DFT results

[r²SCAN] Hf7O16Si [P-1, #2]: elastic stiffness constant C11 = 338 GPa, elastic stiffness constant C12 = 148 GPa, elastic stiffness constant C13 = 146 GPa, elastic stiffness constant C22 = 227 GPa, elastic stiffness constant C23 = 82.9 GPa, elastic stiffness constant C33 = 298 GPa
[r²SCAN+rVV10] PbH4Se [Cmcm]: occupied Se 4p band center relative to the valence band maximum = -1.53 eV
[r²SCAN+rVV10] Mn2AsTe2 [R-3m]: average Bader volume of Mn = 12.2 Å³, average Bader volume of As = 23.9 Å³, average Bader volume of Te = 33.1 Å³
[r²SCAN] AgScSn [F-43m, #216]: imaginary dielectric function ε_2 (interband only) at 3 eV = 15, imaginary dielectric function ε_2 (interband only) at 5 eV = 7.8